Simulation summary

trigonal In6SbAs5 (#156) by MACE-MPA-0 (machine-learned potential) => heat of formation -0.21 eV atom⁻¹